At the transition-state theory on r2SCAN+rVV10 level, the reaction MoCl5 → MoCl4* + Cl* at a full inhibitor layer of HCOOH (bound by HCOOH + OH* → CHO2* + H2O; 4.5 per nm²), less one molecule per cell, on amorphous Al2O3 with 7.2×10¹⁴ OH/cm² (lateral cell area 1.11 nm², under 10 Pa of gas) (remark: not checked against measurements; from a constrained structure, not a true saddle; one patch of a glass that a learned potential made; the slab has a lower form; with estimated vibrations) shows a log10 A (s⁻¹), reaction from the adsorbed state, 400 °C of 11.3 and a log10 of the first-order rate constant for reaction of the adsorbed species, in s⁻¹, at 400 °C of -4.0.

At the transition-state theory on r2SCAN+rVV10 level, the reaction [C2F3O2]* + Ru(EtCp)2 → EtCp* + [C2F3O2]Ru(EtCp)* (Ru(EtCp)2 = bis(ethylcyclopentadienyl)ruthenium) at a full inhibitor layer of CF3COOH (bound by CF3COOH → C2O2F3* + ½ H2; 6.3 per nm²) on clean Ru(0001) (lateral cell area 1.57 nm², under 10 Pa of gas) (remark: not checked against measurements; a structure isn't fully relaxed; a surface atom is drawn up, over an unknown barrier; from a constrained structure, not a true saddle; its electronic state is in doubt; with estimated vibrations) shows a log10 A (s⁻¹), reaction from the adsorbed state, 250 °C of 12.8 and a log10 of the first-order rate constant for reaction of the adsorbed species, in s⁻¹, at 250 °C of -76.1.

At the transition-state theory on r2SCAN+rVV10 level, the reaction O-H* + HfCl4 → O-HfCl3* + HCl at a full inhibitor layer of butylphosphonic acid (bound by BuPO3H2 + OH* → PC4H10O3* + H2O; 4.5 per nm²), less one molecule per cell, on hydroxylated m-ZrO2(-111) surface (4.5 bridging OH/nm²) (lateral cell area 1.33 nm², under 10 Pa of gas) (remark: not checked against measurements; from a constrained structure, not a true saddle; the reference layer relaxed to a lower form; the true top may be higher; with estimated vibrations) shows a log10 A (s⁻¹), reaction from the adsorbed state, 250 °C of 12.3 and a log10 of the first-order rate constant for reaction of the adsorbed species, in s⁻¹, at 250 °C of 6.5.

According to transition-state theory on r2SCAN+rVV10, the reaction HfCl4 → HfCl3* + Cl* at a full inhibitor layer of acetic acid (bound by AcOH + OH* → C2H3O2* + H2O; 5.6 per nm²) on Cu2O(100) with 5.6 bridging OH per nm² (a model of copper's native oxide) (1.43 nm² cell, gas at 10 Pa) (remark: not checked against measurements; a surface atom is drawn up, over an unknown barrier; from a constrained structure, not a true saddle; the top may be a constrained point on the way into the layer; with estimated vibrations) has a log10 A (s⁻¹), reaction from the adsorbed state, 250 °C of 13.1.

At the transition-state theory on r2SCAN+rVV10 level, the reaction O-H* + Ru(PhEt)(Et-chd) → O-Ru(PhEt)(Et-chd·H)* (Ru(PhEt)(Et-chd) = (1-ethyl-1,4-cyclohexadiene)(ethylbenzene)ruthenium) at a full inhibitor layer of trimethoxy(propyl)silane (bound by Si(nPr)(OMe)3 + H* → SiC5H13O2* + CH4O; 2.8 per nm²) on amorphous SiO2 with 4.1×10¹⁴ OH/cm² (lateral cell area 1.45 nm², under 10 Pa of gas) (remark: not checked against measurements; a structure isn't fully relaxed; crowded by its periodic images; from a constrained structure, not a true saddle; one patch of a glass that a learned potential made; the slab has a lower form; with estimated vibrations) shows a log10 A (s⁻¹), reaction from the adsorbed state, 250 °C of 13.0 and a log10 of the first-order rate constant for reaction of the adsorbed species, in s⁻¹, at 250 °C of -45.3.

At the transition-state theory on r2SCAN+rVV10 level, the reaction HfCp(NMe2)3 → Hf(C5H5)(NMe2)2* + NMe2* (HfCp(NMe2)3 = (cyclopentadienyl)tris(dimethylamido)hafnium) at a full inhibitor layer of benzotriazole (bound by benzotriazole → C6H5N3*; 2.0 per nm²) on clean W(110) (lateral cell area 1.48 nm², under 10 Pa of gas) (remark: not checked against measurements; an unconfirmed saddle; with estimated vibrations) shows a log10 A (s⁻¹), reaction from the adsorbed state, 250 °C of 8.2 and a log10 of the first-order rate constant for reaction of the adsorbed species, in s⁻¹, at 250 °C of -16.0.

According to transition-state theory on r2SCAN+rVV10, the reaction Ru(PhEt)(Et-chd) → Ru(PhEt)* + Et-chd (Ru(PhEt)(Et-chd) = (1-ethyl-1,4-cyclohexadiene)(ethylbenzene)ruthenium) at a full inhibitor layer of acetylacetone (enol) (bound by Hacac + NH2* → C5H7O2* + NH3; 3.4 per nm²), less one molecule per cell, on amorphous Si3N4 film surface with NH2 and NH site densities of 4.3 and 4.3 nm⁻², respectively (lateral cell area 1.16 nm², under 10 Pa of gas) (remark: not checked against measurements; from a constrained structure, not a true saddle; its edge-sharing tetrahedra may be unusually reactive; one patch of a glass that a learned potential made; the slab has a lower form; with estimated vibrations) has a log10 A (s⁻¹), reaction from the adsorbed state, 250 °C of 16.0 and a log10 of the first-order rate constant for reaction of the adsorbed species, in s⁻¹, at 250 °C of 6.4.

At the transition-state theory on r2SCAN+rVV10 level, the reaction O-[C5H13O2Si]* + Hf(MeCp)2Me(OMe) → O-Hf(MeCp)2(OMe)* + [C5H13O2Si]Me* (Hf(MeCp)2Me(OMe) = methoxo(methyl)bis(methylcyclopentadienyl)hafnium) at a full inhibitor layer of trimethoxy(propyl)silane (bound by Si(nPr)(OMe)3 + H* → SiC5H13O2* + CH4O; 2.5 per nm²), less one molecule per cell, on amorphous HfO2 with 6.7×10¹⁴ OH/cm² (lateral cell area 1.19 nm², under 10 Pa of gas) (remark: not checked against measurements; a spectator ligand has slipped on or left its metal; an unconfirmed saddle; one patch of a glass that a learned potential made; with estimated vibrations) shows a log10 A (s⁻¹), reaction from the adsorbed state, 250 °C of 10.8 and a log10 of the first-order rate constant for reaction of the adsorbed species, in s⁻¹, at 250 °C of -9.5.

According to transition-state theory on r2SCAN+rVV10, the reaction [C4H7O]* + Hf(NMe2)4 → NMe2* + [C4H7O]Hf(NMe2)3* (Hf(NMe2)4 = tetrakis(dimethylamido)hafnium) at a full inhibitor layer of butanal (bound by butanal → C4H7O* + ½ H2; 5.9 per nm²), less one molecule per cell, on bare Mo(110) (1.54 nm² cell, gas at 10 Pa) (remark: not checked against measurements; from a constrained structure, not a true saddle; with estimated vibrations) has a log10 A (s⁻¹), reaction from the adsorbed state, 250 °C of 9.1 and a log10 of the first-order rate constant for reaction of the adsorbed species, in s⁻¹, at 250 °C of -27.1.

At the transition-state theory on r2SCAN+rVV10 level, the reaction [C2H3O2]* + WF6 → F* + [C2H3O2]WF5* at a full inhibitor layer of acetic acid (bound by AcOH → C2H3O2* + ½ H2; 5.6 per nm²) on pristine TiN(100) (lateral cell area 1.78 nm², under 10 Pa of gas) (remark: not checked against measurements; an unconfirmed saddle; its electronic state is in doubt; the adsorbed precursor is ionized, so this holds only at about one per cell; with estimated vibrations) shows a log10 A (s⁻¹), reaction from the adsorbed state, 400 °C of 10.9 and a log10 of the first-order rate constant for reaction of the adsorbed species, in s⁻¹, at 400 °C of 6.4.

According to transition-state theory on r2SCAN+rVV10, the reaction [C8H17S]* + Hf(NMe2)4 → NMe2* + [C8H17S]Hf(NMe2)3 (Hf(NMe2)4 = tetrakis(dimethylamido)hafnium) at a full inhibitor layer of 1-octanethiol (bound by OctSH → C8H17S* + ½ H2; 6.1 per nm²) on clean Cu(111) (lateral cell area 1.48 nm², under 10 Pa of gas) (remark: not checked against measurements; a surface atom is drawn up, over an unknown barrier; an inhibitor lifts off the surface, over an unknown barrier; from a constrained structure, not a true saddle; with estimated vibrations) has a log10 A (s⁻¹), reaction from the adsorbed state, 250 °C of 9.9 and a log10 of the first-order rate constant for reaction of the adsorbed species, in s⁻¹, at 250 °C of -31.6.

At the transition-state theory on r2SCAN+rVV10 level, the reaction RuCp2 → Ru(C5H5)* + C5H5* (RuCp2 = bis(cyclopentadienyl)ruthenium) on amorphous Ta2O5 with 4.7×10¹⁴ OH/cm² (lateral cell area 1.27 nm², under 10 Pa of gas) (remark: this method missed its lab check on sticking probabilities; one patch of a glass that a learned potential made; the saddle may be that of another motion; the slab has a lower form; with estimated vibrations) shows a log10 A (s⁻¹), reaction from the adsorbed state, 250 °C of 12.1 and a log10 of the first-order rate constant for reaction of the adsorbed species, in s⁻¹, at 250 °C of -11.7.

According to transition-state theory on r2SCAN+rVV10, the reaction [C4H9S]* + Hf(NMe2)4 → NMe2* + [C4H9S]Hf(NMe2)3 (Hf(NMe2)4 = tetrakis(dimethylamido)hafnium) at a full inhibitor layer of butanethiol (bound by BuSH + OH* → C4H9S* + H2O; 5.7 per nm²), less one molecule per cell, on wurtzite CoO(0001) with 5.7 bridging OH per nm² (a model of cobalt's native oxide) (1.40 nm² cell, gas at 10 Pa) (remark: not checked against measurements; from a constrained structure, not a true saddle; with estimated vibrations) has a log10 A (s⁻¹), reaction from the adsorbed state, 250 °C of 9.9 and a log10 of the first-order rate constant for reaction of the adsorbed species, in s⁻¹, at 250 °C of -34.8.

At the transition-state theory on r2SCAN+rVV10 level, the reaction [C6H6N]* + Ru(tmm)(CO)3 → [C6H6N]Ru(tmm)(CO)2* + CO (Ru(tmm)(CO)3 = tricarbonyl(trimethylenemethane)ruthenium) at a full inhibitor layer of aniline (bound by aniline → C6H6N* + H*; 4.5 per nm²) on clean C54-TiSi2(001) (lateral cell area 1.57 nm², under 10 Pa of gas) (remark: not checked against measurements; from a constrained structure, not a true saddle; the slab has a lower form; with estimated vibrations) shows a log10 A (s⁻¹), reaction from the adsorbed state, 250 °C of 11.4 and a log10 of the first-order rate constant for reaction of the adsorbed species, in s⁻¹, at 250 °C of -50.0.

According to transition-state theory on r2SCAN+rVV10, the reaction aniline → C6H6N* + H* (by C-H scission) on bare WC(0001), ending in W (lateral cell area 0.88 nm², under 10 Pa of gas) (remark: this method missed its lab check on sticking probabilities; with estimated vibrations) has a log10 A (s⁻¹), reaction from the adsorbed state, 250 °C of 13.3 and a log10 of the first-order rate constant for reaction of the adsorbed species, in s⁻¹, at 250 °C of 3.0.